- ordered LaP$_{0.25}$As$_{0.25}$Sb$_{0.5}$ (No. 10): r²SCAN E$_{form}$ -1.7 eV atom⁻¹
- BaPd2Si (R-3m), on the lattice of BaPd2Ga: GGA-PBEsol 300 K lattice-scattering resistivity in the basal plane 13.10 μΩ·cm, phonon-limited resistivity along the c axis at room temperature 174.2 μΩ·cm, electron-phonon coupling parameter 0.493, electronic MFP λ$_e$ (T = 300 K) 6.241 nm
- Be2Mg2Se3Te (R3m): r²SCAN lattice constant a 3.990 Å, cell parameter along the c axis 40.31 Å, density 3.865 g/cm^3, mean distance to the closest neighbouring atom 2.374 Å, distance from tellurium to the closest atom in its first coordination shell 2.671 Å, maximum distance from Te to its first-shell neighbors 2.744 Å
- TaTiMo$_{10}$ (No. 2): PET-MAD-S 1.6 (machine-learned potential) lowest optical phonon frequency at Γ (imaginary shown as negative) 118.4 cm^-1
- Sn4S5 (I4/m): LDA stiffness matrix element C33 121.5 GPa, stiffness matrix element C44 15.05 GPa, Poisson's ratio (Voigt–Reuss–Hill average) 0.318, polycrystalline P-wave velocity 4.174 km s⁻¹, polycrystalline transverse sound velocity 2.158 km s⁻¹, elastic-constant Debye temperature T$_D$ 250.1 K
- ordered Mg$_{0.5}$Cd$_{0.5}$SiSb$_2$ (No. 82): PET-OMAD-S (machine-learned potential) stiffness matrix element C44 26.13 GPa, maximum zone-centre vibrational frequency of the computational cell 331.4 cm^-1, Poisson's ratio (Voigt–Reuss–Hill average) 0.329, polycrystalline P-wave velocity 3.875 km s⁻¹, polycrystalline transverse sound velocity 1.955 km s⁻¹, elastic-constant Debye temperature T$_D$ 210.6 K
- Sc$_2$PBi (No. 194), P = 2 GPa: r²SCAN lattice constant a 3.884 Å, cell parameter along the c axis 13.53 Å, density 6.200 g/cm^3, mean distance to the closest neighbouring atom 2.735 Å, distance from bismuth to the closest atom in its first coordination shell 2.980 Å, maximum distance from Bi to its first-shell neighbors 2.980 Å
- RbLiMgTe2 (I-4m2): r²SCAN volume 32 Å3/atom
- Ti$_3$Cu (No. 223): WC (remark: doubtful: the average over energy may be far from the value at the Fermi level itself, and can even change the other way) electronic density of states near the Fermi level (within about 0.2 eV) 1.259 states/eV per atom
- Ti$_3$Rh (No. 225): r²SCAN (remark: not the ground state) computed electronic band gap 0.0 eV
- TiTa$_2$Nb$_3$ (No. 123), uniaxial ε_[110] = +3%, ε$_⊥$ = 0: r²SCAN mean distance to the closest neighbouring atom 2.839 Å, distance from niobium to the closest atom in its first coordination shell 2.826 Å, maximum distance from Nb to its first-shell neighbors 2.924 Å
- MgCd$_2$S$_2$Se (No. 119): PET-OMAD-S (machine-learned potential) (remark: without LO-TO splitting) maximum zone-center phonon frequency (no LO-TO splitting) 333 cm^-1
- Sc$_2$HfGa$_5$ (No. 107): PET-OMat-S (machine-learned potential) G$_{VRH}$ 24.79 GPa, Young's modulus (Voigt–Reuss–Hill average) 67.78 GPa, stiffness matrix element C11 115.4 GPa, stiffness matrix element C12 69.15 GPa, stiffness matrix element C13 64.17 GPa, stiffness matrix element C33 139.6 GPa
- Ti$_3$Mo$_3$Al$_2$ (No. 25), using the W$_3$Mo$_3$Al$_2$ cell parameters: TM electronic density of states near the Fermi level (within about 0.2 eV) 1.297 states/eV per atom
- Pt$_3$Ag (No. 139): HSE electronic density of states near the Fermi level (within about 0.2 eV) 0.908 states/eV per atom, mean magnitude of the group velocity on the Fermi surface 3.859 10⁵ m/s
- ordered Zn$_{0.2}$Cd$_{0.8}$Se (No. 82): GGA-PBEsol lowest optical phonon frequency at Γ (imaginary shown as negative) 48.77 cm^-1
- AuSeCl (No. 2): optPBE-vdW (remark: doubtful) reciprocal of the direction-averaged inverse hole effective mass 1.683 m_e
- Ag$_2$CdSiSe$_4$ (No. 121): rMS-RPBEl electron effective mass 0.10 m_e
- RuAl2 (Fddd), -1% biaxial strain in the (001) plane: r²SCAN lowest optical phonon frequency at Γ (imaginary shown as negative) 136.1 cm^-1
- SrW$_2$O$_6$ (No. 12), (001) plane strained biaxially by -1.5%, remaining dimensions unchanged: BLYP energy difference ΔE with respect to the unstrained lattice 6.330 meV/atom, average in-plane stress (tensile positive) -4.708 GPa
- LaYO$_3$ (No. 194): GGA-PBEsol E$_{form}$ -3.5 eV atom⁻¹
- rhombohedral Sb2Te3 (R-3m), +3.6% shear strain between [11-20] and [0001]: HSE06+D3(BJ) computed electronic band gap 0.2 eV [measured: unstrained Sb2Te3 (tetradymite, R-3m): band gap = 0.3 eV (298 K)]
- ZrAlC$_2$ (No. 123): GGA-PBEsol electronic density of states near the Fermi level (within about 0.2 eV) 0.615 states/eV per atom, mean magnitude of the group velocity on the Fermi surface 4.358 10⁵ m/s, G$_{VRH}$ 107.4 GPa, Young's modulus (Voigt–Reuss–Hill average) 273.1 GPa, stiffness matrix element C11 364.8 GPa, stiffness matrix element C12 138.9 GPa
- Ir4Ni2AlIn5 (I4/mmm): GGA-PBEsol stiffness matrix element C33 192.4 GPa, stiffness matrix element C44 85.76 GPa, Poisson's ratio (Voigt–Reuss–Hill average) 0.359, polycrystalline P-wave velocity 4.385 km s⁻¹, polycrystalline transverse sound velocity 2.057 km s⁻¹, elastic-constant Debye temperature T$_D$ 276.4 K